- rhombohedral CsYS2 [R-3m, No. 166]: r2SCAN lowest optical phonon at the zone centre (negative if imaginary) 62.30 cm⁻¹, mean electronic relative permittivity 4.565, long-wavelength refractive index (mean over directions) 2.137, birefringence (extraordinary less ordinary index) -0.130
- tetragonal Ti2TaBi [P4/mmm, No. 123]: HSE06 density of states within about 0.2 eV of the Fermi level 0.565 states/eV per atom, mean Fermi velocity 4.674 10⁵ m/s
- cubic HfZr3C4 [Pm-3m, No. 221]: PET-OMAD-S (machine-learned potential) energy of formation -0.95 eV per atom
- rhombohedral CdHg6S7 [R3m, No. 160]: HSE06 volume 25.9 Å³ per atom
- Heusler Co2MnSb [Fm-3m, No. 225]: SCAN+rVV10 density of states within about 0.2 eV of the Fermi level 0.196 states/eV per atom, mean Fermi velocity 8.203 10⁵ m/s, spin polarisation near the Fermi level 99.79 %, largest spin moment on one atom 3.616 μB
- rhombohedral Ga3Al2PAs4 [R3m, No. 160], -2.4% uniaxial strain along [11-20]: PBEsol0 calculated band gap 2.35 eV
- LaScRu [P4/nmm]: HSE12 density of states within about 0.2 eV of the Fermi level 0.508 states/eV per atom
- CoPdGe4 [R-3m]: PET-OMat-S (machine-learned potential) (remark: doubtful: it relaxed to a cell whose proportions differ from the given one's by over 8%) energy of formation -0.17 eV per atom
- HfSSe [Pnma]: HSE06 calculated smallest direct gap 1.624 eV
- orthorhombic ScGaAl2N4 [Pmm2, No. 25]: LDA calculated smallest direct gap 2.607 eV
- tetragonal Co5Ni [P4/mmm, No. 123]: optB88-vdW calculated band gap 0.00 eV
- VTi3Si2Ge2 [Pm]: HSE06 density of states within about 0.2 eV of the Fermi level 0.412 states/eV per atom
- tetragonal Sc3FeRh2 [P4/mmm, No. 123]: PBEsol+DMFT largest lasting moment of a d shell in the paramagnet 0.541 μB, largest instantaneous moment of a d shell 1.757 μB, mass enhancement of the quasiparticles 1.458
- monoclinic TlSeS [P2_1/c, No. 14]: MS-B86bl volume 31.6 Å³ per atom
- tetragonal Y3Zn2Si [P4/mmm, No. 123]: HSE06 (remark: without LO-TO splitting) top optical phonon 253 cm⁻¹
- trigonal Ac2O3 [P-3m1, No. 164], at 12 GPa: HSE06 lowest optical phonon at the zone centre (negative if imaginary) 92.46 cm⁻¹